Calculated properties

Formula; Functional; Transition-state energy relative to the gas-phase reactant [eV]
the reaction CH3CH(CH3)CH(CH3)CH3* → CH3CH(CH3)C(CH3)CH3* + H* on Ru(10-15); RPBE//rev-vdW-DF2; 1.13